Simulation summary

Sr2AuZn3 (space group Fmmm), neutral interstitial Au (Au_i), 36-atom simulation cell by GGA-PBEsol → density of states within about 0.4 eV of the Fermi level 0.609 states/eV per atom
ordered NiSe1.5S0.5, neutral Ni on the Se site (Ni_Se) (site 3 of 3) in a sheet, 36-atom simulation cell by HISS → calculated gap between filled and empty levels 0.000 eV
ordered Hf0.5Zr0.25Ti0.25Si2 (space group C222), neutral Zr on the Hf site (Zr_Hf), 24-atom supercell, referenced to the pure elements by revTPSS (remark: doubtful: it includes the strain energy of another functional's geometry) → formation energy -0.12 eV
NiCu5(10-10) surface (space group P-3m1), 6.5 Å thick by HSE (remark: doubtful: it includes the strain energy of another functional's geometry) → surface energy 1.49 J/m²